Interstitial B in BN (space group F-43m) (charge +2, spin 1/2, about C3v symmetry, nucleus: B with 4 N at 1.55 to 1.59 Å, 2.48 Å from the atom with the most spin) was studied in HSE06 hybrid DFT (remark: this charge is never the stable one; in a test radical the isotropic part was over 25% off the all-electron value), where its isotropic component of the boron-11 hyperfine interaction equals 15.9 MHz and its ¹¹B anisotropic hyperfine constant b (A∥ = a + 2b) equals 1.31 MHz.